DFT results

formula  space group  case  method  electron affinity [eV]
BeAg₂I₄(101) slab  No. 121  5.6 Å thick film  SCAN+rVV10  2.99
SbAt₃  No. 148  nanosheet, 3 ML  optB88-vdW  4.35